Formula & Case & Method & Remark & Result \\
\hline
amorphous multicomponent oxide with In, Ga and Zn cations in a mole ratio of 1:3:2 & Zn atom (bonded to 4 O; 2.86 Å from the defect) at an O vacancy holding two H (charge +2; as one H on metal and a hydroxyl; the missing O was bonded to 2 Ga and 1 Zn; nearest metals Ga at 1.9 Å, Ga at 2.0 Å, Zn at 2.9 Å, Ga at 3.3 Å and Ga at 3.3 Å) & HSE06 on r2SCAN geometries & such values missed their lab check; a learned potential made the glass & quadrupole coupling C_Q of ⁶⁷Zn 34.5 MHz \\
one Ru atom on free-standing graphene with a divacancy whose 4 rim atoms are replaced by N & where it lands & r2SCAN+rVV10 & - & Bader charge of Ru 1.14 e; Hirshfeld moment of Ru 1.63 μB; net spin moment 2 μB; shortest Ru-N distance 1.96 Å \\
third transition state in the aqueous cleavage of the Si-O bond of Si(OH)3-OAl(OH)3⁻ (a cluster model of a silicate of Al) by HF2⁻ & 3 further explicit waters, etchant at 1 mol/L, associative path; at this point: Si-O breaks & B3LYP-D4/C-PCM & continuum solvation is poor at so high a charge & Si-O distance (bond to the leaving group) 2.255 Å; magnitude of the imaginary frequency 144 cm-1 \\
gaseous Nb(NtBu)H⁻ & quartet, anion of: (tert-butylimido)hydridoniobium & B2GP-PLYP-D3(BJ)//ωB97X-D3(BJ) & the doublet is spin-contaminated, so the true gap may differ much; a ground state's spin is unsure & electronic energy of the doublet relative to the quartet 0.00 eV \\
GaEt3 adsorbed on 4H-SiC(0001), with one OH on each top Si atom & coverage 1.02 × 10¹⁴ cm⁻², molecular state & ωB97M-V//r2SCAN+rVV10 & not checked against measurements; an idealized termination & adsorption energy (negative if bound) -0.82 eV \\
ferroelectric LiTaO$_{3}$ & W-on-Ta substitution (W$_{\mathrm{Ta}}$) & r2SCAN meta-GGA & the spin is unsure & local moment on the W atom (charge -2, in its PAW sphere) 2.00 μB \\
product complex in the InCl$_{2}$ + SiH$_{3}$Cl abstraction channel of the gas-phase InCl$_{3}$ + SiH$_{3}$ reaction & S = 1/2 & ωB97X-D3(BJ) & - & entropy at 298 K and 1 bar relative to the separated reactants -125.7 J/(mol K); total Hirshfeld charge on the first reactant's atoms -0.19 e; net spin population on the first reactant's atoms 0.99 \\
TeOCl + O channel of gas-phase TeO$_{2}$Cl dissociation & - & PBE0-D3(BJ)//ωB97X-D3(BJ) & not checked against measurements & bond dissociation energy at 0 K 2.31 eV \\